Simulation summary

compound, symmetry, system, theory, remark, result
zircon-type ZrSiO4, -, "point defect Na_i, under the most favourable growth conditions for the dopant, Δμ_Na = -0.78 eV relative to the elemental phase", r²SCAN with HSE06 band edges, a lower state may be missing; not checked against measurements, formation energy E_f of the defect with charge +1 for a Fermi level at the top of the valence band -1.54 eV; formation energy E_f of the defect with charge 0 for a Fermi level at the top of the valence band 4.08 eV; formation energy with the Fermi level at midgap 1.69 eV
cubic SrTiO3, -, "point defect S_O, best-case growth conditions for incorporation, μ_S = -0.04 eV and μ_O = -2.4 eV with the elemental standard states as zero", r²SCAN with HSE06 band edges, not checked against measurements, formation energy E_f of the defect with charge +4 for a Fermi level at the top of the valence band -3.68 eV; formation energy E_f of the defect with charge +3 for a Fermi level at the top of the valence band -1.43 eV; formation energy E_f of the defect with charge +2 for a Fermi level at the top of the valence band -0.65 eV; formation energy E_f of the defect with charge +1 for a Fermi level at the top of the valence band 1.28 eV; formation energy E_f of the defect with charge 0 for a Fermi level at the top of the valence band 2.23 eV; formation energy with the Fermi level at midgap 2.23 eV
B-Nb2O5, C2/c, "Al on Nb's site, in the growth that favours it most, with chemical potentials relative to the elements of -6.78 eV for Al and -7.36 eV for Nb", r²SCAN with HSE06 band edges, not checked against measurements, formation energy E_f of the defect with charge 0 for a Fermi level at the top of the valence band 4.02 eV; formation energy E_f of the defect with charge -1 for a Fermi level at the top of the valence band 5.10 eV; formation energy E_f of the defect with charge -2 for a Fermi level at the top of the valence band 6.27 eV; formation energy with the Fermi level at midgap 2.21 eV
Al3 N4 Y1, Cm, "point defect Ru_Y, ordered phase of the alloy, optimal growth conditions for incorporation, chemical potentials of 0 eV (Ru) and -2.89 eV (Y) relative to their elemental references", r²SCAN with HSE06 band edges, the host itself is unstable; the chemical potentials are unsure; not checked against measurements, formation energy E_f of the defect with charge +2 for a Fermi level at the top of the valence band -1.96 eV; formation energy E_f of the defect with charge +1 for a Fermi level at the top of the valence band -0.66 eV; formation energy E_f of the defect with charge 0 for a Fermi level at the top of the valence band 1.60 eV; formation energy E_f of the defect with charge -1 for a Fermi level at the top of the valence band 4.85 eV; formation energy E_f of the defect with charge -2 for a Fermi level at the top of the valence band 8.44 eV; formation energy with the Fermi level at midgap 1.20 eV
zinc-blende GeSi, -, "point defect Al_Ge, best-case growth conditions for incorporation, μ_Al = 0 eV and μ_Ge = 0 eV with the elemental standard states as zero", r²SCAN with HSE06 band edges, not checked against measurements, formation energy E_f of the defect with charge -1 for a Fermi level at the top of the valence band 1.06 eV; formation energy with the Fermi level at midgap 0.51 eV
rhombohedral GeTe, -, "point defect H_Te, best-case growth conditions for incorporation, μ_H = -0.71 eV and μ_Te = -0.08 eV with the elemental standard states as zero", r²SCAN+rVV10 with HSE06 band edges, not checked against measurements, formation energy E_f of the defect with charge +1 for a Fermi level at the top of the valence band 2.49 eV; formation energy E_f of the defect with charge -1 for a Fermi level at the top of the valence band 2.65 eV
Hf1 O4 Zr1, Cmmm, "point defect Ta_i, under the most favourable growth conditions for the dopant, Δμ_Ta = 0 eV relative to the elemental phase", r²SCAN with HSE06 band edges, a lower state may be missing; an unsure finite-size correction; not checked against measurements, formation energy E_f of the defect with charge +5 for a Fermi level at the top of the valence band -14.05 eV; formation energy E_f of the defect with charge +4 for a Fermi level at the top of the valence band -10.83 eV; formation energy with the Fermi level at midgap -0.80 eV
tetragonal ZrO2, -, "vanadium on the Zr site, μ_i = μ_i(pure element) for every species", HSE06, not converged with the cell's size; a hybrid suits this metal reservoir poorly; not checked against measurements, formation energy E_f of the defect with charge -3 for a Fermi level at the top of the valence band 16.87 eV
Al1 As1, -, "point defect In_Al, best-case growth conditions for incorporation, μ_In = 0 eV and μ_Al = -0.47 eV with the elemental standard states as zero", r²SCAN with HSE06 band edges, not checked against measurements, formation energy E_f of the defect with charge 0 for a Fermi level at the top of the valence band 0.12 eV; formation energy with the Fermi level at midgap 0.12 eV
h-BN, -, "point defect Nb_B, best-case growth conditions for incorporation, μ_Nb = -0.87 eV and μ_B = -0.86 eV with the elemental standard states as zero", r²SCAN+rVV10 with HSE06 band edges, not converged with the cell's size; not checked against measurements, formation energy E_f of the defect with charge +1 for a Fermi level at the top of the valence band 2.91 eV; formation energy E_f of the defect with charge 0 for a Fermi level at the top of the valence band 5.71 eV; formation energy E_f of the defect with charge -1 for a Fermi level at the top of the valence band 10.19 eV; formation energy E_f of the defect with charge -2 for a Fermi level at the top of the valence band 15.37 eV; formation energy with the Fermi level at midgap 5.67 eV
Si2CN4, Aea2, "interstitial Al, with the pure elements as reservoirs", HSE06, a lower state may be missing; not checked against measurements, formation energy E_f of the defect with charge -3 for a Fermi level at the top of the valence band 14.91 eV; formation energy E_f of the defect with charge -4 for a Fermi level at the top of the valence band 20.61 eV
3C-SiC, -, "point defect Cu_Si, best-case growth conditions for incorporation, μ_Cu = 0 eV and μ_Si = -0.59 eV with the elemental standard states as zero", r²SCAN with HSE06 band edges, not checked against measurements, formation energy E_f of the defect with charge 0 for a Fermi level at the top of the valence band 4.62 eV; formation energy E_f of the defect with charge -1 for a Fermi level at the top of the valence band 6.21 eV; formation energy E_f of the defect with charge -2 for a Fermi level at the top of the valence band 8.41 eV; formation energy with the Fermi level at midgap 4.62 eV
Ge, -, "point defect S_Ge, best-case growth conditions for incorporation, μ_S = -0.6 eV and μ_Ge = 0 eV with the elemental standard states as zero", r²SCAN with HSE06 band edges, an unsure finite-size correction; not checked against measurements, formation energy E_f of the defect with charge +2 for a Fermi level at the top of the valence band 1.61 eV; formation energy E_f of the defect with charge +1 for a Fermi level at the top of the valence band 1.70 eV; formation energy E_f of the defect with charge 0 for a Fermi level at the top of the valence band 2.15 eV; formation energy E_f of the defect with charge -1 for a Fermi level at the top of the valence band 2.99 eV; formation energy E_f of the defect with charge -2 for a Fermi level at the top of the valence band 3.71 eV; formation energy E_f of the defect with charge -3 for a Fermi level at the top of the valence band 5.13 eV
hafnon (HfSiO4), -, "point defect Mo_i, under the most favourable growth conditions for the dopant, Δμ_Mo = 0 eV relative to the elemental phase", r²SCAN with HSE06 band edges, a lower state may be missing; not checked against measurements, formation energy E_f of the defect with charge +2 for a Fermi level at the top of the valence band -1.25 eV; formation energy E_f of the defect with charge +1 for a Fermi level at the top of the valence band 2.86 eV; formation energy E_f of the defect with charge 0 for a Fermi level at the top of the valence band 7.78 eV; formation energy E_f of the defect with charge -1 for a Fermi level at the top of the valence band 13.48 eV; formation energy E_f of the defect with charge -2 for a Fermi level at the top of the valence band 18.94 eV; formation energy E_f of the defect with charge -3 for a Fermi level at the top of the valence band 25.52 eV
ferroelectric LiTaO3, -, "point defect P_Li, best-case growth conditions for incorporation, μ_P = -0.16 eV and μ_Li = -2.07 eV with the elemental standard states as zero", r²SCAN with HSE06 band edges, not checked against measurements, formation energy E_f of the defect with charge +4 for a Fermi level at the top of the valence band -11.81 eV; formation energy E_f of the defect with charge +3 for a Fermi level at the top of the valence band -7.54 eV; formation energy E_f of the defect with charge +2 for a Fermi level at the top of the valence band -4.89 eV; formation energy with the Fermi level at midgap -0.94 eV
CuAu-I GaAlAs2, -, "point defect Ru_i, ordered alloy, under the most favorable growth conditions for the defect, Δμ_Ru = -0.6 eV relative to the elemental phase", r²SCAN with HSE06 band edges, a lower state may be missing; not checked against measurements, formation energy E_f of the defect with charge +2 for a Fermi level at the top of the valence band 1.89 eV; formation energy E_f of the defect with charge +1 for a Fermi level at the top of the valence band 2.34 eV; formation energy E_f of the defect with charge 0 for a Fermi level at the top of the valence band 3.12 eV; formation energy E_f of the defect with charge -1 for a Fermi level at the top of the valence band 5.19 eV; formation energy E_f of the defect with charge -2 for a Fermi level at the top of the valence band 6.81 eV; formation energy with the Fermi level at midgap 3.12 eV